{"formula": "hexagonal Cr₃C₂N", "sg": "P-62m", "xc": "r2SCAN", "modulus of elasticity in shear [GPa]": 288, "E [GPa]": 687}
{"formula": "tetragonal Sc₂Al₅Si", "sg": "P4/mmm", "xc": "r2SCAN+rVV10", "modulus of elasticity in shear [GPa]": 61, "E [GPa]": 150}
{"formula": "trigonal CoCuAl₃", "sg": "P3m1", "xc": "r2SCAN", "modulus of elasticity in shear [GPa]": 93, "E [GPa]": 226}
{"formula": "hexagonal La₅CuBi₃", "sg": "P6₃/mcm", "xc": "PBEsol", "modulus of elasticity in shear [GPa]": 22, "E [GPa]": 58}
{"formula": "monoclinic Ta₂W₃Si₁₀", "sg": "C2/m", "xc": "r2SCAN", "modulus of elasticity in shear [GPa]": 180, "E [GPa]": 422}
{"formula": "orthorhombic Ge₃Si₃As", "sg": "Pnma", "xc": "r2SCAN", "modulus of elasticity in shear [GPa]": 20, "E [GPa]": 54}
{"formula": "rhombohedral BaZrCl₆", "sg": "R-3", "xc": "r2SCAN+rVV10", "modulus of elasticity in shear [GPa]": 7, "E [GPa]": 19}
{"formula": "hexagonal Ca₂C₁₂HF", "sg": "P-6m2", "xc": "r2SCAN", "modulus of elasticity in shear [GPa]": 89, "E [GPa]": 221}
{"formula": "rhombohedral V₂Co₃Sn₂", "sg": "R3m", "xc": "r2SCAN", "modulus of elasticity in shear [GPa]": 71, "E [GPa]": 187}
{"formula": "tetragonal CuIn₂PS₂", "sg": "I-4m2", "xc": "r2SCAN", "modulus of elasticity in shear [GPa]": 29, "E [GPa]": 76}
{"formula": "tetragonal Na₂PdH₄", "sg": "P4₂/mnm", "xc": "r2SCAN", "modulus of elasticity in shear [GPa]": 11, "E [GPa]": 29}
{"formula": "iridium (Ir)", "xc": "r2SCAN", "modulus of elasticity in shear [GPa]": 239, "E [GPa]": 593, "observed": "shear modulus 210 GPa (fcc, 293 K), Young's modulus 538 GPa (fcc, 298 K)"}
{"formula": "cubic La₃Au₃Sb₄", "sg": "I-43d", "xc": "r2SCAN+rVV10", "modulus of elasticity in shear [GPa]": 43, "E [GPa]": 109}
{"formula": "monoclinic terbium orthoniobate (TbNbO₄)", "sg": "C2/c", "xc": "r2SCAN", "modulus of elasticity in shear [GPa]": 63, "E [GPa]": 167}
{"formula": "orthorhombic bismuth nickel oxide (BiNiO₃)", "sg": "Pnma", "xc": "r2SCAN+U", "modulus of elasticity in shear [GPa]": 67, "E [GPa]": 172}
{"formula": "hexagonal BaZnGa", "sg": "P-6m2", "xc": "r2SCAN", "modulus of elasticity in shear [GPa]": 14, "E [GPa]": 38}